First-principles data

1. hexagonal MoC [P6_3/mmc]: r2SCAN+rVV10 (remark: doubtful: it includes the strain energy of another functional's geometry) formation enthalpy 0.0 eV atom⁻¹; vs experiment: MoC (phase not stated): formation enthalpy = -28.5 kJ/mol, or -0.148 eV/atom (298.15 K)
2. tetragonal HfZrC2 [P4/mmm], -3.6% strain applied along the [001] axis: PBEsol V/N 12 Å³ per atom
3. YScN2 [P4/mmm], +2% uniaxial strain along [110]: HSE06 calculated minimum direct band gap 0.938 eV
4. PtBi2 [P31m]: PET-MAD-S 1.6 (machine-learned potential) (remark: doubtful: it includes the strain energy of another functional's geometry) formation enthalpy -0.2 eV atom⁻¹
5. zinc-blende BeS: PBEsol V/N 14 Å³ per atom
6. SnPtS4 [P-3m1]: PBE+D3(BJ) calculated E_g 0.6 eV
7. D03 Fe3Ga [Fm-3m]: r2SCAN (remark: without LO-TO splitting) maximum zone-center phonon frequency (no LO-TO splitting) 288 cm-1
8. hexagonal HfMoN2 [P-6m2]: WC (remark: without LO-TO splitting) maximum zone-center phonon frequency (no LO-TO splitting) 614 cm-1
9. cubic Cd4TeSe3 [P-43m]: PET-OMat-S (machine-learned potential) lowest zone-centre optic mode frequency (negative when imaginary) 40.89 cm-1
10. K2BiNbO6 [Pmm2]: LDA (remark: doubtful: it includes the strain energy of another functional's geometry) formation enthalpy -2.2 eV atom⁻¹
11. tetragonal RuCoGaAl [P4mm]: MACE-MPA-0 (machine-learned potential) formation enthalpy -0.5 eV atom⁻¹
12. rhombohedral MgZnO2 [R3m], (0001) in-plane biaxial strain of +1.2%: PBEsol energy relative to the unstrained structure 2.671 meV atom⁻¹, mean in-plane stress σ_∥ (positive = tensile) 2.972 GPa